Compound  Symmetry  Functional  Remark  CBM effective mass [m0]
rhombohedral VCu3S3Se  R3m, #160  r²SCAN+SOC  -  1.76
Li2SnGeSe2S2  Cm  PBEsol  doubtful  0.42
orthorhombic ordered SrS0.25Se0.75  Pmmm, #47  r2SCAN  doubtful  0.40
AgGa3P2Se2  P-4m2  r²SCAN+D3(BJ)  -  0.11
monoclinic Ge2STeSe2  Cm, #8  r²SCAN+rVV10  -  0.47
tetragonal BaNa2S2  I4/mmm, #139  PBEsol  doubtful  0.57
monoclinic Y4Te3Se4  C2/m, #12  PBEsol  doubtful  0.46
trigonal B8As7P  P3m1, #156  PBEsol  -  0.31
monoclinic Al2Si2AsP  Cm, #8  rev-vdW-DF2  doubtful  0.36
Te2P2S  R-3m  r²SCAN+D4  -  0.10
orthorhombic MgCaTe2  Cmcm, #63  r2SCAN  -  0.57
orthorhombic AlAsO4 (aluminium arsenate)  Cmmm, #65  mBJ  -  0.37